First-principles data

With r2SCAN+rVV10, we obtain for In4 Si1 Te4 (#205) a shear modulus of 12 GPa and an E of 33 GPa.
With r²SCAN, we obtain for Nb1 O8 Sb3 (#7) an atomic volume of 13.4 A^3/atom.
With rev-vdW-DF2, we obtain for cobalt zinc gallium germanide (Co₂ZnGa₄Ge) (#84) a ρ of 6.47 g cm⁻³, a formation energy with respect to competing phases of 395 meV atom⁻¹ and an electronic density of states at the Fermi level N(EF) of 0.65 per eV per atom.
Calculations on barium thorium tin phosphide (Ba₂ThSn₂P₄) (#164) with HSE yield a calculated direct band gap of 0.66 eV and a calculated band gap including spin-orbit coupling of 0.27 eV.
With r²SCAN, we obtain for the Hf-Pt-Ga compound HfPt₅Ga (#123) an atomic volume of 16.2 A^3/atom.
Calculations on Ge3 Ni6 Sb1 (#5) with r²SCAN yield a heat of formation of -0.26 eV/atom.
With r²SCAN, we obtain for TlV3O8 (Cmcm) a calculated electronic band gap of 1.21 eV.
Calculations on the (11-20) surface of PtOsP8F24 (R3m) with r2SCAN+rVV10 yield an E_surf of 0.07 J m-2.
Calculations on Ti10Hg2PbB16 (P3m1) with GGA-PBEsol yield an atomic volume of 10.4 A^3/atom.
With r2SCAN+U, we obtain for lanthanum nickel cobalt oxide (La₈Ni₃CoO₁₆) (#10) a heat of formation of -3.04 eV/atom.
Calculations on TlI-type SnS with HSE06+D3 yield a magnetic moment per atom of 0.00 μB/atom.
With the study of a defect (r2SCAN, against HSE06's band edges), we obtain for copper incorporated on the zinc sublattice (Cu_{Zn}) in Ho1 O1 P1 Zn1 (#166) an energy of formation of the defect with the Fermi energy at the gap centre, in the growth limit that favours it of -0.37 eV.